First-principles data

[DFT-r2SCAN] regular Si-Si bond with added H and F near the interface of nitrided SiO2 on Si(001), 1.2 Å into the Si from interface 1 (remark: one site in one model; not checked against measurements): binding energy of H and F relative to the free atoms (positive = bound), charge 0 in initial and final configurations = 7.15 eV, binding energy (positive if bound) relative to a free H atom and a free F atom (Fermi level at the VBM of Si) = 7.15 eV, binding energy (positive if bound) relative to a free H atom and a free F atom (Fermi level at mid-gap of Si) = 7.15 eV, binding energy (positive if bound) relative to a free H atom and a free F atom (Fermi level at the CBM of Si) = 7.15 eV